Calculated properties

* methylated amorphous SiO2 (a model of SiOCH), with 2.8 Si-CH3 and 1.4 OH per nm², tricarbonyl(1,3-cyclohexadiene)ruthenium adsorbed on a full inhibitor layer of acetic acid (bound by AcOH + OH* → C2H3O2* + H2O; 0.7 per nm²), 1.45 nm² cell, gas at 10 Pa: transition-state theory on optB88-vdW//r²SCAN+rVV10 (remark: not checked against measurements; one patch of a glass that a learned potential made; the slab may have a lower form; with estimated vibrations) log10 of the equilibrium fractional coverage by the intact molecule, ignoring reactions (250 °C) -7.6
* bare W(110) surface, Mo(C6H6)2 adsorbed on a full inhibitor layer of bis(dimethylamino)dimethylsilane (bound by SiMe2(NMe2)2 → SiC4H12N* + C2H6N*; 1.3 per nm²), less one molecule per cell,, 1.48 nm² periodic slab, gas held at 10 Pa: transition-state theory on rev-vdW-DF2//r²SCAN+rVV10 (remark: not checked against measurements; a structure isn't fully relaxed; with estimated vibrations) log10 of the equilibrium fractional coverage by the intact molecule, ignoring reactions (250 °C) 0.0
* amorphous Si3N4 with 4.3 NH2 and 4.3 NH per nm², tetrakis(dimethylamido)hafnium adsorbed on a full inhibitor layer of butanal (bound by butanal → C4H8O*; 0.9 per nm²), 1.16 nm² cell, gas at 10 Pa: transition-state theory on HSE06-D3(BJ)//r²SCAN+rVV10 (remark: not checked against measurements; one patch of a glass that a learned potential made; the slab has a lower form; with estimated vibrations) log10 of the equilibrium fractional coverage by the intact molecule, ignoring reactions (250 °C) -9.2
* bare Ru(0001) surface, MoCl5 adsorbed on a full inhibitor layer of trimethoxy(propyl)silane (bound by Si(nPr)(OMe)3 → SiC6H15O3* + ½ H2; 1.9 per nm²), less one molecule per cell,, 1.57 nm² periodic slab, gas held at 10 Pa: transition-state theory on rev-vdW-DF2//r²SCAN+rVV10 (remark: not checked against measurements; with estimated vibrations) log10 of the equilibrium fractional coverage by the intact molecule, ignoring reactions (400 °C) 0.0